DFT results

compound & system & method & remark & base-10 logarithm of the per-site net rate in s⁻¹ at 150 °C, assuming no competing reactions & base-10 logarithm of the per-site net rate in s⁻¹ at 250 °C, assuming no competing reactions & base-10 logarithm of the per-site net rate in s⁻¹ at 350 °C, assuming no competing reactions \\
\hline
amorphous SiO2 with 4.1 OH per nm² & reaction [C6H4N3]* + Mo(CO)6 → [C6H4N3]Mo(CO)5* + CO at a full inhibitor layer of benzotriazole (bound by benzotriazole + OH* → C6H4N3* + H2O; 2.1 per nm²), less one molecule per cell,, 1.45 nm² cell, gas at 10 Pa & transition-state theory on ωB97M-V//r²SCAN+rVV10 & not checked against measurements; from a constrained structure, not a true saddle; one patch of a glass that a learned potential made; the reference layer relaxed to a lower form; the slab has a lower form; with estimated vibrations & -11.0 & -8.8 & -7.3 \\